With rev-vdW-DF2, we obtain for an antiparallel bilayer of Bi2Se3 in AbCaB CbAcB stacking (anion positions in capital letters, lowest atomic plane first) (remark: not checked against measurements; sensitive to the choice of valence shells) a d_int (distance between the layers' facing atomic planes) of 2.737 Å.

With LDA, we obtain for bilayer MgCl2 stacked AbC AcB with one layer rotated in plane by 180° (anion positions in capital letters, lowest atomic plane first) (remark: not checked against measurements) a d_int (distance between the layers' facing atomic planes) of 2.973 Å, an electrostatic potential jump from the vacuum below to the vacuum above of -10.4 mV, a frequency of the shearing vibration between rigid layers of 20.3 cm^-1, a layer-breathing phonon frequency with the layers treated as rigid of 43.5 cm^-1 and a difference in mean electrostatic potential at the atomic sites (upper layer minus lower) of -10.3 mV.

With r2SCAN+rVV10, we obtain for a bilayer of MoSiGeN4 (N-Si-N-Mo-N-Ge-N from the bottom) on MoSiGeN4 (N-Ge-N-Mo-N-Si-N from the bottom) in AbBcBbA BcCaCcB stacking (sites lettered from the bottom, anions in capitals) (remark: not checked against measurements) a d_int (distance between the layers' facing atomic planes) of 2.974 Å, an electrostatic potential jump from the vacuum below to the vacuum above of 163.3 mV, a frequency of the shearing vibration between rigid layers of 18.0 cm^-1, a layer-breathing phonon frequency with the layers treated as rigid of 31.7 cm^-1, a difference in mean electrostatic potential at the atomic sites (upper layer minus lower) of 159.3 mV and a net electron gain of the top layer from the bottom layer of -3.36 ×10¹² cm⁻².

Calculations on the MgCl2 (top)/HfS2 (bottom) bilayer with antiparallel alignment and AbC AcB stacking (stacking listed bottom to top, anions in uppercase, layers strained to a common in-plane lattice constant) with optB86b-vdW (remark: not checked against measurements) yield a d_int (distance between the layers' facing atomic planes) of 3.066 Å, an electrostatic potential jump from the vacuum below to the vacuum above of 90.1 mV, a frequency of the shearing vibration between rigid layers of 18.5 cm^-1 and a layer-breathing phonon frequency with the layers treated as rigid of 38.8 cm^-1.